Simulation summary

At the r²SCAN level, tetragonal calcium rhodium germanide (CaRhGe3) [I4mm] shows a compression modulus of 93 GPa.
According to r2SCAN+rVV10, AgCdAlTe3 [P-4] has a compression modulus of 47 GPa.
At the r2SCAN+rVV10 level, monoclinic ZnGaGeAs3 [Cm] shows a compression modulus of 73 GPa.
According to r²SCAN, cubic Sc-Rh-Cd compound ScRh2Cd [Fm-3m] has a compression modulus of 156 GPa.
At the r2SCAN+rVV10 level, orthorhombic La-In compound LaIn5 [Immm] shows a compression modulus of 55 GPa.
According to r2SCAN+rVV10, orthorhombic molybdenum rhenium sulfide (Mo7ReS16) [Amm2] has a compression modulus of 55 GPa.
According to r2SCAN+U+rVV10, monoclinic MnGe2Se4 [C2/m] has a compression modulus of 25 GPa.
According to r2SCAN+rVV10, monoclinic ruthenium vanadium telluride (RuVTe3) [P21/m] has a compression modulus of 35 GPa.